First-principles data

Within transition-state theory on r2SCAN+rVV10, TiBr4 adsorbed on a full inhibitor layer of (dimethylamino)trimethylsilane (bound by SiMe3(NMe2) + H* → SiC3H9* + C2H7N; 2.8 per nm²) on amorphous SiO₂ with 4.1 OH/nm² (surface cell area 1.45 nm², p = 10 Pa) (remark: not checked against measurements; one patch of a glass that a learned potential made; the slab has a lower form; with estimated vibrations) is found to have a log10 of the equilibrium site occupancy (fraction of sites) by the intact molecule at 400 °C, neglecting reactions of -10.3.